Simulation summary

Compound, Symmetry, Theory, Remark, Result
SrMn2O4, Pmmn, HSE06, -, size of the largest magnetic moment inside any manganese atomic sphere 3.30 Bohr magnetons
Ti₂FeCo₃, P3̄m1, r2SCAN, -, volume-specific absorption cross-section σ_abs/V of a small sphere in H₂O (400–700 nm) 8.5 μm²/μm³; volume-specific absorption cross-section σ_abs/V of a small sphere in H₂O (700–1350 nm) 4.4 μm²/μm³
Sc4GeC2Bi, P-6m2, r2SCAN, -, bulk modulus B 102 GPa
Y₅CuAg₄, P4/mmm, r2SCAN, -, PDOS(E_F) of yttrium 4d orbitals per eV per atom of Y 0.75; PDOS(E_F) of copper 3d orbitals per eV per atom of Cu 0.098; PDOS(E_F) of silver 4d orbitals per eV per atom of Ag 0.053
La₂Ni₄IrSn₃, P4̄m2, r2SCAN, -, ρλ along the worst axis 43.1 ×10⁻¹⁶ Ω m²; transport spin polarization 29 %
Sc8Si3AsTe4, R-3m, r2SCAN, -, average Bader charge of Sc 1.60 e; average Bader charge of Si -1.95 e; average Bader charge of As -1.79 e; average Bader charge of Te -1.30 e
RhSb₃S₈, R3̄m, r2SCAN+rVV10, -, Fermi-level DOS including spin-orbit effects 0.46 per eV per atom
Rb2TlRhCl6, Fm-3m, r2SCAN+rVV10 shifted to the HSE06 gap, -, zero-frequency electronic refractive index 2.19; optical dielectric constant 4.80; n at 589 nm 2.56; optical absorption edge at 1 μm⁻¹ (direct transitions only) 2.45 eV; computed absorption threshold measured from the band-gap energy 0.01 eV; optical absorption edge at 10 μm⁻¹ (direct transitions only) 2.52 eV
ErPt₄In, F4̄3m, r2SCAN, -, PDOS(E_F) of erbium 5d orbitals per eV per atom of Er 0.31; PDOS(E_F) of platinum 5d orbitals per eV per atom of Pt 0.46; PDOS(E_F) of indium 5s orbitals per eV per atom of In 0.060; PDOS(E_F) of indium 5p orbitals per eV per atom of In 0.62
CoTi₃Sn₂(PO₄)₆, P1, r2SCAN+U, -, "occupation n_3d per Co atom 7.2; cobalt 3d band centre (filled states only, valence band top at zero) -2.15 eV; occupation n_3d per Ti atom 1.9; titanium 3d band centre (filled states only, valence band top at zero) -4.79 eV; occupation n_5s per Sn atom 1.8; tin 5s band centre (filled states only, valence band top at zero) -3.49 eV"
Ag₂TcF₆, P4₂/mnm, r2SCAN, -, magnetic moment at the Tc site 1.73 Bohr magnetons
SrSmInBr6, P-31c, r2SCAN+rVV10 shifted to the HSE06 gap, 4f levels left out, optical absorption edge at 1 μm⁻¹ (direct transitions only) 3.94 eV; computed absorption threshold measured from the band-gap energy 0.26 eV; optical absorption edge at 10 μm⁻¹ (direct transitions only) 4.14 eV; direct optical absorption coefficient α at λ = 589 nm 0.00 per μm; ideal PCE at 0.5 μm absorber thickness (direct transitions only) 0.1 %
Pa₃Be₂Si₄, C2/m, r2SCAN, -, position of the reflectivity dip 610 nm; R at the reflectance dip 42 %
C28H12F4N4O2S2, P-1, r2SCAN+rVV10, -, energy separation between the two highest valence bands 0.18 eV
SrMg₂Cu₂Ge₂, R3̄m, r2SCAN, -, reflectivity (450 nm) 46 %; reflectivity (550 nm) 45 %; reflectivity (633 nm) 44 %; reflectivity (650 nm) 43 %
AgBi₂O₄, P4/ncc, r2SCAN, -, separation of the two highest valence bands in the VBM spin channel 0.02 eV
Ni₇InGe₂, I4/mmm, r2SCAN, -, DOS(E_F) 0.40 per eV per atom
W₃B, Cmcm, r2SCAN, -, computed band gap 0.00 eV
La₂Au₄Zn₃Al, P4̄m2, r2SCAN, -, plasma energy ħω_p 4.15 eV; RMS Fermi velocity 4.58 ×10⁵ m/s; product of electrical resistivity ρ and carrier mean free path λ 14.0 ×10⁻¹⁶ Ω m²; smallest principal plasma frequency 3.20 eV; ħω_p (max) 4.56 eV; product of resistivity and electron mean free path along the most favourable axis 11.3 ×10⁻¹⁶ Ω m²
YGa₅Al, P4/mmm, r2SCAN, "metallic, and in good metals electrons carry most of the heat", Pugh ratio (K/G) 2.64; longitudinal wave speed c_L 4.23 km s⁻¹; transverse sound velocity 2.12 km s⁻¹; mean sound speed 2.38 km s⁻¹; θ_D 264 K; theoretical minimum κ_L 0.65 W m⁻¹ K⁻¹
CsBaCuBr₄, P2₁/m, r2SCAN+rVV10, -, hole effective mass along the b axis 1.9 m₀; effective mass of holes in the [101̄] direction 20 m₀; hole effective mass at 24 degrees from the direction perpendicular to the bc plane 33 m₀
Ge₃As₄, P4̄3m, r2SCAN, -, formation enthalpy -0.01 eV/atom
ScH₂Cl₃, P6₃/mmc, r2SCAN+rVV10, -, computed direct band gap 2.90 eV
BiCuIrO5, Cc, r2SCAN, -, density 8.61 g/cm3